First-principles data

At the DFT-PBEsol level, H_O in monoclinic zirconia (O_3c site, charge state q = -1) (remark: rough, as an atom is too loosely held to be harmonic; sensitive to a small gap between the defect's levels) shows a H self-force constant along the softest principal axis of 0.8 eV/Å², an on-site IFC of H (intermediate axis) of 4.7 eV/Å² and an on-site spring constant k_max of hydrogen in the direction of greatest stiffness of 7.5 eV/Å².